DFT results

zircon-type hafnium(IV) silicate, defect pair of an Y-for-Hf substitution and a P-for-Si substitution, charge -1, spin 1/2, about C1 symmetry, nucleus: P with 4 O at 1.58 to 1.68 Å, part of the defect and with the most spin | r2SCAN on HSE06 geometries (remark: this charge is never the stable one; the isotropic part lacks core polarization) | isotropic ³¹P hyperfine coupling a: 2841 MHz | axial ³¹P hyperfine coupling b (A∥ = a + 2b): 132 MHz
bare Ir(111) surface, C atom (in C11H10Co2O5; bonded to O and Co, and to Ir of the surface; one of 2 alike) of the adsorbed product of the step CCTBA → CO* + C11H10Co2O5* (CCTBA dissociates at its Co-C bond), adsorbed at a surface density of 0.98 × 10¹⁴ per cm² | PBEsol ΔSCF on r2SCAN+rVV10 geometries (remark: its lab check passed, but had no case like this; the product may have lower forms) | core-level C 1s binding energy (from the Fermi level, calibrated to one measured line): 285.71 eV
hexagonal lanthanum(III) oxide, Sb-for-La substitution, net spin moment: 1 μB for charge -1, 0 μB for charge -2, metastable defect configuration for charge -1 | DD-r2SCAN (remark: one charge is never the lowest (negative U); such barriers missed their lab check, and real ones can be far lower) | Marcus capture barrier (electron capture at charge -1): 0.35 eV
molybdenum (Im-3m), ordered alloy with Ca on 1 of 16 Mo sites, Mo15Ca (Pm-3m), neutral cell, [100] uniaxial tension with lateral and shear stresses relaxed | GGA-PBEsol | true tensile stress (at 13.8% tensile strain): 24.7 GPa | true tensile stress (at 15% tensile strain): 24.1 GPa
the gas-phase ligand exchange WOCl4 + Ga(CH3)3 → WO(CH3)Cl3 + Ga(CH3)2Cl | transition-state theory with Eckart tunneling on r2SCAN-D4//ωB97X-D3(BJ) (remark: not checked against measurements; one step's saddle wasn't found in DFT; overstated, as the saddle lies below the reactants) | log10 of the rate constant in cm³ molecule⁻¹ s⁻¹ (100 °C, high-pressure limit): -16.3 | log10 of the rate constant in cm³ molecule⁻¹ s⁻¹ (200 °C, high-pressure limit): -16.1 | log10 of the rate constant in cm³ molecule⁻¹ s⁻¹ (300 °C, high-pressure limit): -15.9 | log10 of the rate constant in cm³ molecule⁻¹ s⁻¹ (400 °C, high-pressure limit): -15.7
ZrB2 (P6/mmm), interstitial In | r2SCAN meta-GGA (remark: not checked against measurements; may not be converged with the cell's size; it pushes an atom of B off its site) | solution energy (against bulk In): 11.42 eV
BPSG (Si28B6P4O75 model, Si:B:P = 14:3:2), reaction Si-O + HBr → Si-Br + H-O of one molecule with one Si-O bond, cleavage of one 1.62 Å bond chosen for a low-lying transition state, between an attacked Si bonded to 4 O and a leaving O bonded to 1 B and 1 Si with a bond angle of 123° | PBE0-D3(BJ) on r2SCAN+rVV10 geometries (remark: not checked against measurements; the glass is a bond-switching model) | energy of the molecule beside the bond before it reacts (relative to the free gas and the empty glass): -0.32 eV
sapphire (aluminium oxide), W in an interstitial position, spin state with total moment 0 μB for defect charge 0 and 1 μB for defect charge -1 | r2SCAN meta-GGA (remark: a lower electronic state was found; one charge is never the lowest (negative U); such values missed their lab check) | relaxation energy (charge 0, from the geometry of charge -1): 3.00 eV
otherwise adsorbate-free AlAs(110), reaction H* + H* → H2(g) (recombinative desorption) at two top atoms that face each other across a trough (Al-H and As-H), lateral cell size 1.36 nm² | r2SCAN+rVV10 (remark: not checked against measurements) | reaction energy (to the separated products): -0.16 eV | reaction energy (to the adsorbed products, before desorption): -0.27 eV | desorption energy of the gaseous product: 0.11 eV
dissociation step *Hf(NH3)I3 → *HfI3 + *NH3 on the (100) facet of HfN terminated by both Hf and N | harmonic transition-state theory on rev-vdW-DF2 (remark: this method missed its lab check on barriers; a lower minimum than the products' lies just after the saddle) | log10 of the backward rate constant in s⁻¹ (300 °C, per site at unit coverages): 7.3
amorphous In2O3, In atom (bonded to 6 O at 2.02 to 2.49 Å), defect-free, quenched sample 6 | LAK on r2SCAN geometries (remark: such values missed their lab check, which had only other elements; a learned potential made the glass) | quadrupole coupling C_Q of ¹¹⁵In: -302 MHz
CF4 on the (100) surface of rhodium | rev-vdW-DF2 (remark: this method missed its lab check on binding energies) | harmonic free energy of adsorption at 10 Pa (200 °C): 0.89 eV | harmonic free energy of adsorption at 10 Pa (300 °C): 1.09 eV | harmonic free energy of adsorption at 10 Pa (400 °C): 1.29 eV